compound; space group; theory; elastic constant C44 [GPa]; Poisson's ratio ν_H in the Hill approximation; longitudinal sound velocity v_l (polycrystalline) [km/s]; transverse elastic wave velocity in the polycrystal [km/s]; θ_D^el [K]
GdAgO; P4/nmm, tetragonal; MACE-MPA-0 (machine-learned potential); 20.92; 0.297; 3.704; 1.990; 246.3
Ta2Ni3Rh; R-3m, rhombohedral; SevenNet-l3i5 (machine-learned potential); 67.38; 0.364; 4.905; 2.269; 317.5
Cu2MgGeSe4; I-4; DFT (PBEsol); 31.76; 0.336; 4.349; 2.160; 256.5
Zn5STe4; I-4m2, tetragonal; Stillinger-Weber (force field); 28.08; 0.330; 4.246; 2.138; 239.2
YPt2Al3; P6/mmm, hexagonal; MACE-MPA-0 (machine-learned potential); 69.22; 0.279; 5.167; 2.863; 365.6
Ba2HgO3; R-3m, rhombohedral; MACE-MPA-0 (machine-learned potential); 7.09; 0.391; 3.483; 1.473; 173.3
W2TaSi2C5; P3m1, trigonal; SevenNet-l3i5 (machine-learned potential); 30.49; 0.397; 5.985; 2.475; 362.6
BaMgPt2Al; I-4m2, tetragonal; PET-MAD-S 1.6 (machine-learned potential); 36.23; 0.319; 3.589; 1.849; 220.7